## monoclinic HfTi₂N₄ in C2/c
r2SCAN results
net spin moment: 0.00 μB/atom

## trigonal Zn₂MnAlO₄(OH)₆ in P31m
r2SCAN results
atomic volume: 11.3 A^3/atom

## monoclinic MoPdAg₂ in P2/m
r2SCAN results
energy relative to competing phases: 33 meV per atom
cohesion energy: 3.89 eV atom⁻¹
DOS at the Fermi level: 0.37 per eV per atom

## triclinic Pt₃RhO₅ in P1
r2SCAN results
computed electronic band gap: 0.00 eV